Calculated properties

According to r2SCAN, the Sn-doped Σ17(530)[001] symmetric tilt grain boundary in bcc Mo (on Mo sites, solute coverage 3.46 atoms/nm²) has a d_min(Sn-Mo) of 2.81 Å, a minimum Sn-Sn internuclear distance of 3.15 Å, a Q_Bader of solute Sn of -0.17 e and a dilation normal to the GB plane relative to the clean GB of 0.18 Å.